Compound & Symmetry & Method & Remark & Mixing energy relative to Cs₂GeCl₃Br and Rb₂GeCl₃Br in the I4mm structure [meV atom⁻¹] \\
\hline
Cs₃RbGe₂Cl₆Br₂ & #38 & PET-OMAD-S (machine-learned potential) & doubtful: the cell and its end members may not have kept one structure & 0.090 \\